crystal; space group; case; functional; remark; result; measured
Cd2STe; P3m1; -; WC; -; atomic volume 29.1 Å^3/atom; -
SrCaIr2Fe2Sn4; C222; -; PET-OMat-S (machine-learned potential); not the ground state; formation energy per atom -0.20 eV per atom; -
TaRhNi intermetallic; P6_3/mmc; -; HSE; -; bulk modulus K 266 GPa; -
P2S3; P2_1/c; -; r2SCAN+D3(BJ); doubtful: two programs disagree under rVV10; atomic volume 22.6 Å^3/atom; -
TiNbO4 (titanium niobium oxide); I-4m2; uniaxial strain ∥ [001]: -1%; r²SCAN; -; magnetization M 0.11 Bohr magnetons per atom; -
Rh5Sn; R32; -; vdW-DF3-opt2; -; formation energy per atom -0.10 eV per atom; -
TiTaC; R3m; -; SCAN; -; "DOS near EF (about ±0.2 eV) 0.645 states/eV per atom; ⟨vF⟩ 3.785 10⁵ m/s"; -
SnSiGe2; P3m1; P = 3 GPa; MS2; -; theoretical electronic band gap 0.00 eV; -
Pb3Ge2Se2Te3; R3m; -; HSE; -; theoretical minimum direct band gap 1.101 eV; -
Mo2O2IBr3; P1; -; PBEsol+SOC; doubtful; "DOS near EF (about ±0.2 eV) 0.477 states/eV per atom; highest spin magnetic moment among all atomic sites 0.901 μ_B"; -
BaO (barium oxide); P6_3mc; -; GGA-PBEsol; -; "lowest zone-center optical phonon frequency (negative if imaginary) 40.54 1/cm; direction-averaged optical dielectric constant 3.981; long-wavelength refractive index n∞ averaged over polarisation directions 1.995; extraordinary minus ordinary refractive index 0.050"; "BaO (Fm-3m): refractive index = 1.98 (at 589 nm, made by fusion); BaO (rocksalt, Fm-3m): electronic permittivity = 3.83"
tetragonal TiIr; -; -; r²SCAN; -; lowest zone-center optical phonon frequency (negative if imaginary) 188.4 1/cm; -